First-principles data

1. SiF<sub>2</sub>BrI as modeled: Quantum ESPRESSO (B86bPBE-XDM) molar lattice energy 39.5 kJ mol⁻¹, volume occupied by one mole 81.5 cm³/mol, density 3.35 g/cm3
2. SiF<sub>2</sub>Br(CH<sub>3</sub>) as modeled: VASP (PBE-MBD) molar lattice energy 42.7 kJ mol⁻¹, volume occupied by one mole 72.9 cm³/mol
3. SiCl4: r2SCAN-D4 molar lattice energy 44.3 kJ mol⁻¹, density 1.99 g/cm3
4. CFBr<sub>2</sub>(CH<sub>3</sub>) as modeled: VASP (PBE-MBD) molar lattice energy 41.8 kJ mol⁻¹, volume occupied by one mole 80.4 cm³/mol
5. CCl(CH<sub>3</sub>)(CN)<sub>2</sub> as modeled: VASP (PBE-MBD) molar lattice energy 59.9 kJ mol⁻¹, volume occupied by one mole 85.4 cm³/mol
6. CF<sub>2</sub>(CN)<sub>2</sub> as modeled: VASP (PBE-MBD) molar lattice energy 37.2 kJ mol⁻¹, density 1.54 g/cm3
7. CHCl2I: Quantum ESPRESSO (B86bPBE-XDM) molar lattice energy 50.0 kJ mol⁻¹, volume occupied by one mole 71.3 cm³/mol, density 2.96 g/cm3
8. CH<sub>2</sub>Br<sub>2</sub> as modeled: VASP (PBE-MBD) molar lattice energy 41.0 kJ mol⁻¹, volume occupied by one mole 59.5 cm³/mol
9. CH2BrI: Quantum ESPRESSO (B86bPBE-XDM) molar lattice energy 57.2 kJ mol⁻¹
10. CClI(CH<sub>3</sub>)(CN) as modeled: our DFT code (PBE-D3) molar lattice energy 68.7 kJ mol⁻¹, volume occupied by one mole 90.3 cm³/mol
11. CBr<sub>2</sub>(CH<sub>3</sub>)(CN) as modeled: r2SCAN-D4 molar lattice energy 61.0 kJ mol⁻¹, volume occupied by one mole 85.7 cm³/mol
12. SnHCl<sub>2</sub>(CH<sub>3</sub>) as modeled: VASP (PBE-TS) molar lattice energy 74.4 kJ mol⁻¹, volume occupied by one mole 80.1 cm³/mol
13. SiH<sub>2</sub>BrI as modeled: VASP (PBE-MBD) molar lattice energy 46.3 kJ mol⁻¹, volume occupied by one mole 74.0 cm³/mol
14. SiHBrI(CH<sub>3</sub>) as modeled: Quantum ESPRESSO (B86bPBE-XDM) molar lattice energy 56.0 kJ mol⁻¹, volume occupied by one mole 87.4 cm³/mol
15. CBr<sub>2</sub>(CN)<sub>2</sub> as modeled: our DFT code (rVV10) molar lattice energy 85.1 kJ mol⁻¹, volume occupied by one mole 85.0 cm³/mol
16. CH2(CH3)2: VASP (PBE-MBD) molar lattice energy 34.6 kJ mol⁻¹, volume occupied by one mole 53.3 cm³/mol
17. CFBr3: VASP (PBE-MBD) molar lattice energy 35.5 kJ mol⁻¹, volume occupied by one mole 86.0 cm³/mol
18. SiH<sub>2</sub>FCl as modeled: Quantum ESPRESSO (B86bPBE-XDM) molar lattice energy 34.0 kJ mol⁻¹, volume occupied by one mole 49.3 cm³/mol, density 1.72 g/cm3
19. GeHBr(CN)<sub>2</sub> as modeled: our DFT code (PBE-D3) molar lattice energy 81.8 kJ mol⁻¹, volume occupied by one mole 82.0 cm³/mol
20. SnH<sub>2</sub>BrI as modeled: Quantum ESPRESSO (B86bPBE-XDM) molar lattice energy 81.6 kJ mol⁻¹, volume occupied by one mole 70.3 cm³/mol
21. CHI(CH3)2: Quantum ESPRESSO (B86bPBE-XDM) molar lattice energy 52.5 kJ mol⁻¹, volume occupied by one mole 76.0 cm³/mol
22. SiF2I2: our DFT code (PBE-D3) molar lattice energy 55.1 kJ mol⁻¹, volume occupied by one mole 89.0 cm³/mol, density 3.59 g/cm3
23. CHI2(CN): VASP (PBE-TS) molar lattice energy 75.3 kJ mol⁻¹, volume occupied by one mole 86.5 cm³/mol
24. CF2Br(CN): VASP (PBE-MBD) molar lattice energy 35.6 kJ mol⁻¹, density 2.23 g/cm3